First-principles data

Compound  Space group  Case  Method  Remark  Result
gaseous MoCl(CO)3  -  name: tricarbonylchloromolybdenum  ωB97M-V//ωB97X-D3(BJ)  -  multiplicity of the electronic ground state 2
fragmentation pathway [GeH(NH2)3]⁺ → Ge(NH2)3 + [H]⁺ (gas phase)  -  -  ωB97M-V//ωB97X-D3(BJ)  not checked against measurements  dissociation energy (T = 0 K) 8.26 eV
H_i in a-In-Zn-O (In:Zn = 1:1)  -  S4 (162-atom structural model)  DD-PBE0 + transition-state theory with r2SCAN prefactors  a learned potential made the glass; the activation energy is too high, to judge by measurements; corrected for the glass's own relaxation  base-10 logarithm of the defect diffusivity in cm²/s at 100 °C in the +1 charge state -20.8; base-10 logarithm of the defect diffusivity in cm²/s at 200 °C in the +1 charge state -16.8; base-10 logarithm of the defect diffusivity in cm²/s at 300 °C in the +1 charge state -14.2; base-10 logarithm of the defect diffusivity in cm²/s at 400 °C in the +1 charge state -12.3
t-phase ZrO2 (P42/nmc) with 3.12% Ca (cation-site basis) and 1.56% compensating O vacancies (O-site basis)  -  lattice-matched to the polar phase's (001) plane under -3% biaxial strain, own minimum-energy orientation, cation disorder from a single Zr31CaO63 SQS  HSE06 on r2SCAN+rVV10 geometries  the same calculation in r2SCAN+rVV10 missed its lab check  energy referenced to the polar Pca21 film -14.0 meV per formula unit
reaction [VO2(C3H4O4)(H2O)3]⁺ ⇌ [VO(C3H2O4)(OH)(H2O)2] + H2O + H⁺ in aqueous solution  -  ligand, in any protonation state: malonate  DLPNO-CCSD(T)/CBS//B3LYP-D4 plus ωB97M-V/SMD solvation with no outer waters and a literature proton hydration energy  the same calculation in ωB97M-V/SMD missed its lab check; the method's mean absolute error on like measurements is 4.4 log units  dissociation constant (pKa, 25 °C) -0.5
reaction SiBr* + H* → HBr* + Si* on Si-terminated hexagonal MoSi2(10-11)  -  -  rev-vdW-DF2  not checked against measurements  ΔE of reaction with adsorbates at infinite separation 1.34 eV
gas-phase reaction GeH2Br2 → GeH2Br + Br  -  -  a collision-limit estimate on CCSD(T)//PBE0-D3(BJ)  not checked against measurements  common logarithm of an upper bound on the high-pressure-limit rate constant in s⁻¹ at 200 °C -20.0; common logarithm of an upper bound on the high-pressure-limit rate constant in s⁻¹ at 300 °C -13.6; common logarithm of an upper bound on the high-pressure-limit rate constant in s⁻¹ at 400 °C -9.0
hawleyite (cadmium(II) sulfide)  -  Ag replacing Cd  DD-RSH-CAM  this charge state isn't settled  nearest-neighbor Ag-S distance (charge state +2) 2.44 Å; silver displacement from the lattice site in the +2 charge state 0.59 Å
wurtzite Al0.67Sc0.33N with Y on 16.7% of the cation sites  -  (0001) film at -1% biaxial strain, one quasi-random Al24Sc16Y8N48 cell, single domain  LDA  not checked against measurements  C11 260 GPa; C12 162 GPa; C13 139 GPa; C33 165 GPa; C44 90 GPa
MnBr(CO)4 → Mn(CO)4 + Br (gas phase)  -  -  B2GP-PLYP-D3(BJ)//ωB97X-D3(BJ)  not checked against measurements; a ground state's spin is unsure; spin-contaminated  bond cleavage energy at 0 K 3.49 eV
second transition state for hydrolysis of the Si–O bond in the SiO2 cluster model Si(OH)3-OSi(OH)3 in water  -  no further explicit waters, etchant at 1 mol/L, associative path; at this point: Si-O breaks and H transfer  B3LYP-D4/C-PCM  -  interatomic distance r(Si-O) for the bond to the departing group 2.299 Å; imaginary-mode frequency νi (magnitude) 186 cm⁻¹
gas-phase dissociative electron attachment e⁻ + BMe2(SiCl3) → BMe(SiCl3)⁻ + CH3  -  -  PBE0-D3(BJ)//ωB97X-D3(BJ)  not checked against measurements  thermochemical reaction threshold ΔE(0 K) 2.60 eV
IrSi (iridium monosilicide)  Pnma, #62  Ir–vacancy pair on the Si sublattice  GGA-PBEsol  the same calculation in r2SCAN missed its lab check on diffusion in compounds; the perfect crystal would probably distort at 0 K; a lower path may exist; the crystal distorts easily, so it may depend on the cell; may not be converged with the cell's size  activation energy for diffusion along a (formation + migration), stoichiometric crystal at 300 °C 5.15 eV; Ea of diffusion along [001], formation energy included, stoichiometric material at 300 °C 5.15 eV
Ba2Bi  I4/mmm, #139  after r2SCAN structural relaxation  LAK + Boltzmann transport with a constant mean free path  the same calculation in r2SCAN missed its lab check; without dispersion, so weakly bound layers or chains may lie too far apart; the mean Hall coefficient's sign depends on the scattering that is assumed; so anisotropic that a polycrystal's value can lie far from the mean  normal Hall coefficient at 295 K (low field along a, negative for n-type conduction) -20.5 ×10⁻¹⁰ m³/C; low-field ordinary RH (295 K, H ∥ c) -3.02 ×10⁻¹⁰ m³/C; orientationally averaged weak-field ordinary Hall coefficient at 295 K -14.7 ×10⁻¹⁰ m³/C
amorphous oxide with a metal composition of In:Ga:Zn = 3:1:2  -  Zn atom (bonded to 5 O; 3.02 Å from the defect) at interstitial H (charge -1; as H on metal; nearest metals In at 1.8 Å, Zn at 1.8 Å, In at 2.8 Å, Zn at 2.8 Å and Zn at 3.0 Å)  HSE06 on r2SCAN geometries  such values missed their lab check; a learned potential made the glass; usually not the lowest form at this charge; includes a lasting rearrangement of the glass  ⁶⁷Zn quadrupolar coupling constant C_Q 28.6 MHz
amorphous oxide with a metal composition of In:Ga:Zn = 4:1:1  -  In atom (bonded to 5 O and 1 H; to 6 O without the defect; 2.28 Å from the defect) at an O vacancy holding one H (charge +1; as H on metal; the missing O was bonded to 2 In, 1 Ga and 1 Zn; nearest metals Ga at 2.0 Å, Zn at 2.2 Å, In at 2.4 Å, In at 2.6 Å and In at 2.8 Å)  r²SCAN  such values missed their lab check, which had only other elements; a learned potential made the glass  C_Q(¹¹⁵In) 270 MHz; electric-field-gradient (EFG) asymmetry η 0.41
W  Im-3m  under a constant hydrostatic tension of 2 GPa, in tension along [111], other stresses relaxed, stress and strain counted from the hydrostatic state  GGA-PBEsol  -  true tensile stress σ at ε = 15% 32.5 GPa; true tensile stress σ at ε = 17.5% 35.8 GPa; true tensile stress σ at ε = 20% 38.2 GPa; true tensile stress σ at ε = 22.5% 39.9 GPa; true tensile stress σ at ε = 25% 40.4 GPa; true tensile stress σ at ε = 27.5% 39.2 GPa
the reaction Ru(OH)* → Ru* + OH* on Al-terminated RuAl(100)  -  -  RPBE//rev-vdW-DF2  -  Ea from the adsorbed reactant 0.32 eV
SiH2(NEt2)2 adsorbed on bare NiSi(010), in the setting Pnma, whose b is the shortest axis  -  coverage 0.44 per nm², intact  rev-vdW-DF2  the thin slab distorts; the surface is metastable, as it has a lower form  shortest bond length between an Si atom of the adsorbate and an Ni atom of the surface 2.25 Å
aqueous oxidation of the Si-Si bond of SiF-Si under the dimer of a nine-atom cage cut from Si(100) and capped with H (a cluster model of silicon) by HO2⁻  -  extra explicit H2O: 3, etchant: 1 mol/L, reaction type: multistep oxidation  ωB97M-V/C-PCM//B3LYP-D4  this method missed its lab check  Gibbs free energy of activation ΔG‡ at 25 °C for the greatest climb from the reactants or any previously reached minimum 27.8 kJ mol⁻¹; log10 of the per-bond transition state theory rate in s⁻¹ at 25 °C in 1 M etchant 7.9
CHOH adsorbed on the Al/Sc termination of Al3Sc(111)  -  -  r2SCAN+rVV10//rev-vdW-DF2  the same calculation in rev-vdW-DF2 missed its lab check  formation energy taking CH4(g), H2O(g) and H2(g) as reference states 1.23 eV
amorphous In-Ga-Zn oxide (In:Ga:Zn = 5:1:3)  -  O atom (bonded to 1 Ga and 2 Zn; 3.67 Å from the defect) at interstitial H (charge +1; as a hydroxyl; nearest metals Zn at 2.2 Å, Ga at 2.4 Å, In at 2.5 Å, In at 2.8 Å and In at 2.9 Å)  r²SCAN  such values missed their lab check; a learned potential made the glass  C_Q(¹⁷O) 5.37 MHz; electric-field-gradient (EFG) asymmetry η 0.56
single Cu adatom on a (1×1) Cu monolayer on Mo(110)  -  -  GGA-PBEsol  not checked against measurements; it's partly embedded in the top layer; the added element's arrangement is assumed  adatom migration barrier for hopping in the most favorable direction 0.428 eV; adatom–surface atom exchange barrier, Eex 0.139 eV
the reaction Ru(dmbd)(CO)3* → Ru(CH3C(CH)C(CH2)CH3)(CO)3* + H* on Ru(0001) precovered with 7.5 H per nm²  -  1.59 nm² cell, dmbd: 2,3-dimethylbutadiene  harmonic transition-state theory on optB88-vdW//rev-vdW-DF2  the same calculation in rev-vdW-DF2 missed its lab check on clean surfaces' barriers; a ligand is bound by another atom than usual; DFT didn't follow the whole path; may be too fast, as any rise to the separated fragments isn't counted  log10 of the forward rate constant in s⁻¹ at 200 °C 9.2; log10 of the forward rate constant in s⁻¹ at 300 °C 10.0; log10 of the forward rate constant in s⁻¹ at 400 °C 10.6